Relaxed structures from a DFT study of these cases:
- solid Cr(C8H11N)(CO)3 (C8H11N has SMILES CN(C)c1ccccc1); molecular crystal
- gaseous Cr(C8H11N)(CO)3 (C8H11N has SMILES CN(C)c1ccccc1)

They can include metastable forms, forms that only their symmetry keeps from distorting, and reference structures, such as a clean host or a free molecule. Many lattices were held, and may come from another functional.

The crystal (Cr(C8H11N)(CO)3), relaxed in rev-vdW-DF2 with the lattice free:
{"group": "P-1", "cell": {"a": 7.088, "b": 12.566, "c": 13.988, "alpha": 115.23, "beta": 91.12, "gamma": 102.73}, "sites": [["C", "2i", 0.0316, 0.2461, 0.5598], ["C", "2i", 0.0338, 0.7076, 0.3391], ["C", "2i", 0.0376, 0.494, 0.6668], ["C", "2i", 0.0493, 0.5847, 0.2872], ["C", "2i", 0.0966, 0.3214, 0.5095], ["C", "2i", 0.1044, 0.4466, 0.5662], ["C", "2i", 0.1106, 0.4129, 0.1339], ["C", "2i", 0.1709, 0.6175, 0.1376], ["C", "2i", 0.2079, 0.0174, 0.3286], ["C", "2i", 0.2147, 0.14, 0.2255], ["C", "2i", 0.2344, 0.081, 0.9661], ["C", "2i", 0.2537, 0.1786, 0.845], ["C", "2i", 0.2848, 0.9306, 0.1351], ["C", "2i", 0.3025, 0.9737, 0.7837], ["C", "2i", 0.3356, 0.8768, 0.8053], ["C", "2i", 0.3484, 0.9699, 0.6834], ["C", "2i", 0.3532, 0.4784, 0.8109], ["C", "2i", 0.3802, 0.7739, 0.725], ["C", "2i", 0.3933, 0.8662, 0.6037], ["C", "2i", 0.4052, 0.7656, 0.622], ["C", "2i", 0.4093, 0.2887, 0.6545], ["C", "2i", 0.49, 0.4862, 0.6431], ["Cr", "2i", 0.2733, 0.3991, 0.6677], ["Cr", "2i", 0.3867, 0.0685, 0.2564], ["H", "2i", 0.0342, 0.1506, 0.5218], ["H", "2i", 0.0353, 0.6279, 0.1058], ["H", "2i", 0.0408, 0.6374, 0.9037], ["H", "2i", 0.0466, 0.591, 0.7073], ["H", "2i", 0.0793, 0.7693, 0.3035], ["H", "2i", 0.1501, 0.2863, 0.4322], ["H", "2i", 0.1533, 0.1489, 0.0078], ["H", "2i", 0.1572, 0.9949, 0.9658], ["H", "2i", 0.1578, 0.3747, 0.185], ["H", "2i", 0.1627, 0.2306, 0.8996], ["H", "2i", 0.1672, 0.5083, 0.5324], ["H", "2i", 0.1963, 0.1569, 0.7637], ["H", "2i", 0.207, 0.4004, 0.0716], ["H", "2i", 0.2498, 0.5739, 0.0709], ["H", "2i", 0.2636, 0.7084, 0.1899], ["H", "2i", 0.3205, 0.8793, 0.8835], ["H", "2i", 0.3481, 0.0463, 0.666], ["H", "2i", 0.3818, 0.1113, 0.0111], ["H", "2i", 0.4003, 0.7011, 0.7441], ["H", "2i", 0.405, 0.236, 0.864], ["H", "2i", 0.423, 0.8658, 0.5273], ["H", "2i", 0.445, 0.6874, 0.5609], ["N", "2i", 0.1292, 0.5431, 0.1949], ["N", "2i", 0.2423, 0.068, 0.8578], ["O", "2i", 0.0904, 0.9848, 0.3757], ["O", "2i", 0.1031, 0.1881, 0.207], ["O", "2i", 0.2198, 0.8422, 0.0548], ["O", "2i", 0.3698, 0.4595, 0.3763], ["O", "2i", 0.4043, 0.5302, 0.9034], ["O", "2i", 0.4985, 0.216, 0.6441]]}

A free molecule (11 C, 1 Cr, 11 H, 1 N and 3 O atoms), relaxed in rev-vdW-DF2:
27
pbc="F F F"
H 1.864 -1.94 0.907
H 1.267 -2.557 2.475
H 2.006 -0.948 2.398
H -1.974 -1.528 2.107
H -0.828 -2.863 2.321
H -1.347 -2.407 0.672
H -0.446 3.542 -0.977
H 1.818 2.694 -0.281
H -2.449 2.068 -0.598
H 2.066 0.53 0.863
H -2.231 -0.099 0.546
O -1.92 0.557 -3.637
O 2.17 1.182 -3.344
O 0.471 -2.345 -1.663
C -1.165 0.571 -2.74
C 1.328 0.949 -2.562
C 0.294 -1.187 -1.564
N 0.04 -1.096 1.633
C 1.367 -1.659 1.854
C -1.089 -2.017 1.675
C -0.347 2.598 -0.444
C 0.922 2.115 -0.053
C -1.468 1.765 -0.23
C 1.066 0.873 0.612
C -1.346 0.521 0.434
C -0.08 0.078 0.937
Cr 0.012 0.604 -1.343
